Computed values

formula	system	theory	remark	thermodynamically stable charge state for E_F at the GaAs valence band maximum [e]	stable charge state at the CBM of GaAs [e]
V_As–2F complex near the Al2O3/Ga-terminated GaAs(001) interface	1.7 Å into the GaAs from interface 1, the upper cation-terminated (001) face of GaAs against Al2O3	hybrid DFT (HSE06)	one site in one model; shallow levels aren't counted	1	-1